First-principles data

gaseous FeH(CO)2⁺ (triplet, cation of: dicarbonylhydridoiron) was studied in ωB97X-D3(BJ) (remark: a ground state's spin is unsure; a structure keeps a stray imaginary mode), where its Hirshfeld charge on the Fe atom equals 0.52 e, its Hirshfeld charge on the H atom equals 0.02 e, its Hirshfeld charge on each carbonyl ligand equals 0.23 e, its Hirshfeld spin population on the Fe atom equals 2.15, its Hirshfeld spin population on the H atom equals -0.09 and its Hirshfeld spin population on each carbonyl ligand equals -0.03.